With HSE06, intrinsic part, bands filled at 300 K, we obtain for HfCu2P2 [#164] a spin Hall conductivity in HSE06 of -81 ħ/e S/cm and a spin Hall conductivity in HSE06 with the spin along its own flow of 41 ħ/e S/cm.
Calculations on LiMgPt3Zn [P3m1] with HSE06, intrinsic part, bands filled at 300 K yield a spin Hall conductivity in HSE06 of 183 ħ/e S/cm and a spin Hall conductivity in HSE06 with the spin along its own flow of 42 ħ/e S/cm.
With HSE06, intrinsic part, bands filled at 300 K, we obtain for CaPt3Si2 [C2/m] a spin Hall conductivity in HSE06 of 203 ħ/e S/cm and a spin Hall conductivity in HSE06 with the spin along its own flow of 167 ħ/e S/cm.
With HSE06, intrinsic part, bands filled at 300 K, we obtain for ThOsC2 [Amm2] a spin Hall conductivity in HSE06 of 146 ħ/e S/cm and a spin Hall conductivity in HSE06 with the spin along its own flow of 96 ħ/e S/cm.